Calculated properties

crystal; system; theory; remark; segregation energy E_seg (zero: solute substituting in bulk CuAl₂, negative: bound) [eV]
Cl substituting for Al at the Σ5 (310)[001] symmetric tilt grain boundary in θ-CuAl2; substituting for Al 2.5 Å from the boundary plane, one solute atom per 0.91 nm²; DFT (r2SCAN); "not checked against measurements; the solute relaxes over 1 Å off that site"; -0.13